First-principles data

tetragonal UGeO₄ (I4₁/amd) by DFT (PBEsol) => D_calc 7.707 g/cm3, mean NN distance 1.849 Å, cell parameter a 7.036 Å, lattice parameter c 6.522 Å, average distance from the Ge site to its 4 nearest neighbors 1.767 Å